First-principles data

CuTiZr(100) slab (P4/nmm, tetragonal), 7.6 Å film by HSE06 -> N(E) within ~0.2 eV of E_F 0.758 states/eV per atom
Hf2N3V(10-10) slab (P-3m1, trigonal), 5.4 Å film by PBEsol (remark: doubtful) -> N(E) within ~0.2 eV of E_F 0.394 states/eV per atom
CaTiIr2Ge (I-4m2), (100) surface, 8.1 Å film by PBEsol -> N(E) within ~0.2 eV of E_F 0.703 states/eV per atom
Sc2Pd2Sn (P4/mbm), (100) surface, 3.7 Å film by rev-vdW-DF2 -> N(E) within ~0.2 eV of E_F 0.482 states/eV per atom
CN3Nb2Ti2(110) slab (P4/mmm, tetragonal), 6.5 Å film by r²SCAN+D3(BJ) (remark: doubtful) -> N(E) within ~0.2 eV of E_F 0.449 states/eV per atom
CoFe2Pt3, film, in (010) orientation,, about 11 Å thick ({110} on the underlying tetragonal axes) by HSE06 -> N(E) within ~0.2 eV of E_F 0.380 states/eV per atom, spin polarisation near the Fermi level -39.25 %, largest on-site spin moment 3.596 μB
Te2Y, film, in (100) orientation,, about 11 Å thick, with Se for the outermost Te by BEEF-vdW (remark: doubtful) -> N(E) within ~0.2 eV of E_F 0.394 states/eV per atom
As2Sc3Se (Immm, orthorhombic) by rMS-RPBEl -> N(E) within ~0.2 eV of E_F 0.298 states/eV per atom